Computed values

MACE-MPA-0+D3(BJ) (machine-learned potential) run on moschelite (mercurous iodide) [I4/mmm, No. 139], +0.75% [100] uniaxial strain finished: total energy per atom referenced to zero strain = 0.037 meV per atom, uniaxial stress (tension positive) = 0.044 GPa
PBE+D3(BJ) run on cubic In4AsP3 [P-43m, No. 215] finished: mean atomic volume = 26.5 A^3/atom
optB88-vdW run on Ga8Se5S3 [Cm], -3.6% biaxial strain in the (100) plane finished: calculated minimum direct band gap = 1.845 eV
rSCAN run on cubic Ta3TiSi4 [Pm-3m, No. 221] finished: mean atomic volume = 16.8 A^3/atom